4H-SiC:Mn (P63mc, 1.56% of Si sites, [Mn] = 7.6×10²⁰ cm⁻³) (periodic array of neutral dopants, site beside 4 C (quasi-cubic), at the undoped r2SCAN lattice, site symmetry 3m) was studied in r2SCAN (remark: not checked against measurements; another form is close in energy, and other methods may prefer it), where its mean nearest-neighbour distance of manganese equals 1.966 Å, its minimum nearest-neighbour distance of Mn equals 1.962 Å, its longest Mn nearest-neighbor bond length equals 1.967 Å, its Mn off-center displacement equals 0.04 Å, its magnetic moment per impurity atom equals 3 Bohr magnetons and its mean bond distance between the atom to be replaced and its first neighbours in the perfect host crystal equals 1.885 Å.